{"compound": "Fe3WP6O24", "space_group": "R3, no. 146", "method": "HSE06 hybrid DFT", "calculated spin-resolved band gap (one channel) [eV]": 4.05}
{"compound": "Mn3LiF7", "space_group": "Cmcm, no. 63", "method": "r2SCAN+U shifted to the HSE06 gap", "photon energy at which the direct absorption coefficient reaches 1 μm⁻¹ [eV]": 6.01, "calculated absorption threshold measured from the band-gap energy [eV]": 0.97, "photon energy at which the direct absorption coefficient reaches 10 μm⁻¹ [eV]": 7.67, "direct optical absorption coefficient α at λ = 589 nm [per μm]": 0.00, "η_max of an ideal 0.5 μm thick solar cell (direct transitions only) [%]": 0.0}
{"compound": "Sm2SiO4Se", "space_group": "Pbcm, no. 57", "method": "r2SCAN meta-GGA", "shortest Si–O bond length [Å]": 1.63, "shortest Sm–O bond length [Å]": 2.43, "shortest Sm–Se bond length [Å]": 2.94}
{"compound": "Pd3Ag2Se2", "space_group": "C2/m", "method": "r2SCAN meta-GGA", "real part ε1 of the complex permittivity for 633 nm light": -1.9, "optical dielectric constant (imaginary part, 633 nm)": 14}
{"compound": "CaNi2O(PO4)2", "space_group": "Pnma", "method": "HSE06 hybrid DFT", "calculated Eg [eV]": 0.0}
{"compound": "SrCd2Br6·8H2O", "space_group": "P21212", "method": "r2SCAN+rVV10", "elastic stiffness constant C11 [GPa]": 46.8, "elastic stiffness constant C12 [GPa]": 19.8, "elastic stiffness constant C13 [GPa]": 18.7, "elastic stiffness constant C22 [GPa]": 40.9, "elastic stiffness constant C23 [GPa]": 20.9, "elastic stiffness constant C33 [GPa]": 38.6}
{"compound": "SnGa3In4Ba2", "space_group": "P-4m2, no. 115", "method": "r2SCAN meta-GGA", "average volume per atom [A^3/atom]": 28}
{"compound": "ZnGdAsO", "space_group": "P4/nmm, no. 129", "method": "r2SCAN meta-GGA", "modulus of rigidity (G) [GPa]": 40.7, "tensile modulus [GPa]": 105, "negative ratio of transverse to axial strain": 0.29, "mass per unit volume [g/cm^3]": 7.42, "inverse volume compressibility [GPa]": 79.3, "Ranganathan–Ostoja-Starzewski anisotropy index": 0.98}
{"compound": "PtZnGe", "space_group": "F-43m", "method": "r2SCAN meta-GGA", "perceptual lightness L*": 87, "CIELAB a*": -1, "CIELAB yellow-blue coordinate b*": 37, "CIE 1976 a,b chroma": 37}
{"compound": "Cd2SrAs2", "space_group": "P-3m1, no. 164", "method": "r2SCAN+rVV10", "in-plane (ab) electron effective mass [m_0]": 0.071, "electron effective mass me* along the c direction [m_0]": 0.19}
{"compound": "RhZr2Si", "space_group": "Pmc2_1, no. 26", "method": "r2SCAN meta-GGA", "ΔEf [eV per atom]": -0.9}
{"compound": "CoCu2Ac3O9", "space_group": "P-3m1, no. 164", "method": "r2SCAN+U", "density of states at the Fermi energy [per eV per atom]": 0.053}